* orthorhombic TiSnBi (space group Fddd, no. 70): r²SCAN Fermi-level density of states 0.46 per eV per atom
* tetragonal TiPt₅Ga (space group P4/mmm, no. 123): r²SCAN Fermi-level density of states 0.34 per eV per atom
* tetragonal HfIrAl₅ (space group P4/mmm, no. 123): r²SCAN Fermi-level density of states 0.32 per eV per atom
* TiTa3Nb3 (space group P21/m): r²SCAN Fermi-level density of states 1.46 per eV per atom
* tetragonal Ba₂Mg₄Ge₃Bi (space group P-4m2, no. 115): r²SCAN Fermi-level density of states 0.15 per eV per atom
* monoclinic La₄SbAsS₂ (space group P2/m, no. 10): r²SCAN+rVV10 Fermi-level density of states 0.40 per eV per atom
* tetragonal YAu₄Al₃ (space group P4/mmm, no. 123): r²SCAN Fermi-level density of states 0.45 per eV per atom
* monoclinic Pd₈SiP₂ (space group C2/m, no. 12): r²SCAN Fermi-level density of states 0.35 per eV per atom
* hexagonal Ti₆IrBi₂ (space group P-62m, no. 189): r²SCAN Fermi-level density of states 0.41 per eV per atom
* orthorhombic Sc₅GeSb₂ (space group Pnma, no. 62): r²SCAN Fermi-level density of states 0.76 per eV per atom
* orthorhombic (O₂)RuF₅ (space group Immm, no. 71): r²SCAN+rVV10 Fermi-level density of states 0.34 per eV per atom
* hexagonal Sc₆CoAl₂ (space group P-62m, no. 189): r²SCAN Fermi-level density of states 0.55 per eV per atom
* monoclinic ThRuIn (space group C2/m, no. 12): r²SCAN Fermi-level density of states 0.44 per eV per atom
* tetragonal Pd₈Bi (space group I4/mmm, no. 139): r²SCAN Fermi-level density of states 1.02 per eV per atom
* monoclinic LiTl₂U₂S₆ (space group C2/m, no. 12): r²SCAN+rVV10 Fermi-level density of states 0.13 per eV per atom
* cubic AgNi₄Se₈ (space group F-43m, no. 216): r²SCAN Fermi-level density of states 0.55 per eV per atom
* YRu6P4 (space group P-6m2): r²SCAN Fermi-level density of states 0.38 per eV per atom
* trigonal Cs₃CeCu₂Br₉ (space group P-3m1, no. 164): r²SCAN+rVV10 Fermi-level density of states 0.67 per eV per atom
* LaNiAs (space group I41md): r²SCAN Fermi-level density of states 0.51 per eV per atom
* Ti6GaSb (space group Pm-3): r²SCAN Fermi-level density of states 0.97 per eV per atom
* Ca2La3Ir2 (space group C2/m): r²SCAN Fermi-level density of states 0.74 per eV per atom
* hexagonal Sr₂LaSi₆ (space group P6/mmm, no. 191): r²SCAN Fermi-level density of states 0.53 per eV per atom
* Fe5Rh6Pt (space group Cmmm): r²SCAN Fermi-level density of states 0.50 per eV per atom
* monoclinic MgAu₃In (space group P2₁/m, no. 11): r²SCAN Fermi-level density of states 0.30 per eV per atom